Computed values

RbBr2Cl [R3m, no. 160] was studied in r2SCAN with independent particles and HSE06's gap, at 589 nm, where its birefringence Δn at 589 nm for a photon energy below the direct gap equals 1.076 and its real part of the refractive index at 589 nm (provided the direct gap exceeds the photon energy) equals 2.05.
TiHfBa2O6 [Fm-3m, no. 225] was studied in r2SCAN with independent particles and HSE06's gap, at 589 nm, where its birefringence Δn at 589 nm for a photon energy below the direct gap equals 0.000 and its real part of the refractive index at 589 nm (provided the direct gap exceeds the photon energy) equals 2.20.
Within r2SCAN+rVV10 with independent particles and HSE06's gap, at 589 nm, tricarbon tetranitride (C3N4) [P-6m2, no. 187] is found to have a birefringence Δn at 589 nm for a photon energy below the direct gap of 0.770 and a real part of the refractive index at 589 nm (provided the direct gap exceeds the photon energy) of 2.19.
Within r2SCAN+rVV10 with independent particles and HSE06's gap, at 589 nm, γ-tin difluoride is found to have a birefringence Δn at 589 nm for a photon energy below the direct gap of 0.031 and a real part of the refractive index at 589 nm (provided the direct gap exceeds the photon energy) of 1.90.